First-principles data

rev-vdW-DF2 predicts that an isolated Al atom adsorbed on a bare, distorted cubic TaN(100) slab (remark: a soft, vacancy-free slab, unlike the real crystal) has a nearest-neighbor N distance at the lowest-energy site of 1.99 angstrom, a vertical adatom height in the most favourable adsorption site, referenced to the clean surface's outermost atom of 1.47 angstrom, a Bader charge at the most stable site of 0.43 e and a magnitude of the Hirshfeld atomic spin population N↑ − N↓ of the adatom at the minimum-energy site of 0.00 μB. r²SCAN+rVV10 predicts that an individual Al adatom on the TiN(111) slab whose next-layer N sites are saturated with adsorbed NH (remark: an idealized termination) has a nearest-neighbor N distance at the lowest-energy site of 1.95 angstrom, a vertical adatom height in the most favourable adsorption site, referenced to the clean surface's outermost atom of 0.17 angstrom, a Bader charge at the most stable site of 1.45 e and a magnitude of the Hirshfeld atomic spin population N↑ − N↓ of the adatom at the minimum-energy site of 0.32 μB. r²SCAN+rVV10 gives an isolated Cu adatom on the bare AlN(101̄0) surface a nearest-neighbor N distance at the lowest-energy site of 1.90 angstrom, a vertical adatom height in the most favourable adsorption site, referenced to the clean surface's outermost atom of 1.51 angstrom, a Bader charge at the most stable site of -0.11 e and a magnitude of the Hirshfeld atomic spin population N↑ − N↓ of the adatom at the minimum-energy site of 0.54 μB. r²SCAN+rVV10 gives a lone oxygen adatom on otherwise adsorbate-free β-Si₃N₄(0001) (remark: the surface is metastable, as it has a lower form) a nearest-neighbor N distance at the lowest-energy site of 1.61 angstrom, a vertical adatom height in the most favourable adsorption site, referenced to the clean surface's outermost atom of 0.60 angstrom, a Bader charge at the most stable site of -0.95 e and a magnitude of the Hirshfeld atomic spin population N↑ − N↓ of the adatom at the minimum-energy site of 0.00 μB.